Calculated properties

We ran DFT (r2SCAN) on the 24 Ga atoms in amorphous InGaZnO4 of low density (5.53 g/cm³) (defect-free, quenched sample 1) (remark: not checked against measurements; a learned potential made the glass) and found that its mean Ga 1s core-level binding-energy shift in the initial-state approximation for the 20 sites bonded to 4 O, with respect to the mean of all Ga sites is -0.02 eV and its mean Ga 1s core-level binding-energy shift in the initial-state approximation for the 4 sites bonded to 5 O, with respect to the mean of all Ga sites is 0.10 eV.
When the gas-phase reaction SbCl2 → SbCl + Cl is calculated with a collision-limit estimate on ωB97M-V//PBE0-D3(BJ) (remark: not checked against measurements), the upper-bound log10 k(p→∞) at 200 °C, with k in s⁻¹ is -19.5, the upper-bound log10 k(p→∞) at 300 °C, with k in s⁻¹ is -13.4 and the upper-bound log10 k(p→∞) at 400 °C, with k in s⁻¹ is -9.1.
We ran ωB97M-V//r²SCAN+rVV10 on the reaction Cl* + SiH4 → H* + SiH3Cl on silicon (100) surface, 2×1 dimer reconstruction, with one chlorine atom on each dimer atom (1.18 nm² cell) (remark: not checked against measurements; the gaseous product is hardly bound there) and found that its energy change of reaction from isolated reactants to adsorbed products is -0.08 eV.
When an O atom (bonded to 2 Ga and 1 Zn at 1.82 to 1.96 Å) in amorphous In-Ga-Zn oxide (In:Ga:Zn = 4:2:3) (defect-free, quenched sample 4) is calculated with LAK on r²SCAN geometries (remark: such values missed their lab check; a learned potential made the glass), the ¹⁷O quadrupolar coupling constant C_Q is 4.46 MHz.
We ran r²SCAN-D4//PBE0-D3(BJ) on the gas-phase reaction AlEt3(SMe2) → AlEt3 + Me2S (remark: this method missed its lab check) and found that its bond dissociation enthalpy at 298 K is 76.7 kJ/mol.
When the gas-phase reaction Rh(OAc)3 → Rh(OAc)2 + OAc is calculated with a collision-limit estimate on PBE0-D3(BJ) (remark: not checked against measurements), the upper-bound log10 k(p→∞) at 200 °C, with k in s⁻¹ is -10.8, the upper-bound log10 k(p→∞) at 300 °C, with k in s⁻¹ is -5.4 and the upper-bound log10 k(p→∞) at 400 °C, with k in s⁻¹ is -1.6.
When the reaction Co(Cp)* → Co* + (Cp)* on Si-terminated CoSi2(111) is calculated with optB88-vdW//rev-vdW-DF2 (remark: the same calculation in rev-vdW-DF2 missed its lab check), the forward activation barrier from the adsorbed reactant is 1.29 eV.
When the reaction MoOCl4 → MoOCl4* (with its Mo=O added across a bond of the surface's Si, which opens) on amorphous SiO2 with 4.1 Si-CH3 per nm² (1.45 nm² cell) is calculated with optB88-vdW//r²SCAN+rVV10 (remark: r2SCAN+rVV10 missed its lab check on barriers; an unconfirmed saddle; may include the release of crowding strain; one patch of a glass that a learned potential made; the slab may have a lower form), the reaction barrier from the adsorbed state is 1.40 eV and the energy of the transition state with respect to the separated reactants is 0.57 eV.